1. scheelite-type NaTcO4 (space group I41/a), at 300 K: r2SCAN percent 4-phonon contribution to τ⁻¹ of heat-carrying phonons 28, percentage of κ<sub>lat</sub> carried by phonon coherences 25
2. CsZnBP2O8 (space group P-1), at 300 K: r2SCAN percent 4-phonon contribution to τ⁻¹ of heat-carrying phonons 8, percentage of κ<sub>lat</sub> carried by phonon coherences 23
3. Na2SrMg(PO4)2 (space group C2/c), at 300 K: r2SCAN percent 4-phonon contribution to τ⁻¹ of heat-carrying phonons 19
4. MnV<sub>4</sub>O<sub>12</sub> (space group C2, No. 5), T = 300 K: r²SCAN+U percent 4-phonon contribution to τ⁻¹ of heat-carrying phonons 11, percentage of κ<sub>lat</sub> carried by phonon coherences 27
5. natroxalate (sodium ethanedioate), T = 300 K: r2SCAN percent 4-phonon contribution to τ⁻¹ of heat-carrying phonons 22, percentage of κ<sub>lat</sub> carried by phonon coherences 15
6. Ca<sub>4</sub>DyO(BO<sub>3</sub>)<sub>3</sub> (space group Cm, No. 8), T = 300 K: r2SCAN percent 4-phonon contribution to τ⁻¹ of heat-carrying phonons 23, percentage of κ<sub>lat</sub> carried by phonon coherences 31
7. δ-alumina trihydrate, T = 300 K: r2SCAN percent 4-phonon contribution to τ⁻¹ of heat-carrying phonons 5, percentage of κ<sub>lat</sub> carried by phonon coherences 3
8. cobaltkieserite (CoSO<sub>4</sub>·H<sub>2</sub>O), T = 300 K: r²SCAN+U percent 4-phonon contribution to τ⁻¹ of heat-carrying phonons 13, percentage of κ<sub>lat</sub> carried by phonon coherences 9
9. ThB<sub>2</sub>O<sub>5</sub> (space group C2/c, No. 15), T = 300 K: r2SCAN percent 4-phonon contribution to τ⁻¹ of heat-carrying phonons 9, percentage of κ<sub>lat</sub> carried by phonon coherences 16
10. Ni<sub>3</sub>(PO<sub>4</sub>)<sub>2</sub>·8H<sub>2</sub>O (space group C2/m, No. 12), T = 300 K: r²SCAN+U+rVV10 percent 4-phonon contribution to τ⁻¹ of heat-carrying phonons 5, percentage of κ<sub>lat</sub> carried by phonon coherences 8
11. Na<sub>3</sub>SbO<sub>3</sub> (space group I-43m, No. 217), T = 300 K: r2SCAN percent 4-phonon contribution to τ⁻¹ of heat-carrying phonons 6
12. thermessaite (K<sub>2</sub>Al(SO<sub>4</sub>)F<sub>3</sub>), T = 300 K: r2SCAN percent 4-phonon contribution to τ⁻¹ of heat-carrying phonons 9, percentage of κ<sub>lat</sub> carried by phonon coherences 27
13. copper(II) metavanadate (space group C2/c, No. 15), T = 300 K: r2SCAN percent 4-phonon contribution to τ⁻¹ of heat-carrying phonons 12, percentage of κ<sub>lat</sub> carried by phonon coherences 16
14. sodium metaborate (space group R-3c, No. 167), T = 300 K: r2SCAN percent 4-phonon contribution to τ⁻¹ of heat-carrying phonons 13
15. NASICON-type TlZr<sub>2</sub>(PO<sub>4</sub>)<sub>3</sub>, T = 300 K: r2SCAN percent 4-phonon contribution to τ⁻¹ of heat-carrying phonons 10, percentage of κ<sub>lat</sub> carried by phonon coherences 39
16. GaPO4 (space group C2221), at 300 K: r2SCAN percent 4-phonon contribution to τ⁻¹ of heat-carrying phonons 10, percentage of κ<sub>lat</sub> carried by phonon coherences 4
17. Cs2PtTeO6 (space group P-3m1), at 300 K: r2SCAN percent 4-phonon contribution to τ⁻¹ of heat-carrying phonons 19
18. copper(II) hydroxide iodate (space group Pnma, No. 62), T = 300 K: r²SCAN+rVV10 percent 4-phonon contribution to τ⁻¹ of heat-carrying phonons 9, percentage of κ<sub>lat</sub> carried by phonon coherences 8
19. sodium hydrogen fluoride (space group Pnnm, No. 58), T = 300 K: r2SCAN percent 4-phonon contribution to τ⁻¹ of heat-carrying phonons 22
20. potassium hexahydroxyplumbate (space group R-3, No. 148), T = 300 K: r2SCAN percent 4-phonon contribution to τ⁻¹ of heat-carrying phonons 10, percentage of κ<sub>lat</sub> carried by phonon coherences 13